{"formula": "GdCoAl₅", "sg": "Cmcm", "xc": "r2SCAN+rVV10", "maximum local magnetic moment [μ_B]": 7.17, "saturation magnetisation μ_0M_s [T]": 0.00, "magnitude of the spin polarisation of the Fermi-level density of states [%]": 0.00, "E(lowest non-FM order) − E(FM) [meV per magnetic atom]": -17}
{"formula": "Sr₃Hf₂O₇", "sg": "Pbcn", "xc": "r2SCAN+rVV10", "net magnetization [Bohr magnetons per atom]": 0.00}
{"formula": "Y₂GaS", "sg": "Cmcm", "xc": "r²SCAN", "B0 [GPa]": 84}
{"formula": "Li₉V₅Si₂O₁₆", "sg": "P1̄", "xc": "r2SCAN+U", "modulus of rigidity [GPa]": 84, "Young's modulus (Y) [GPa]": 207}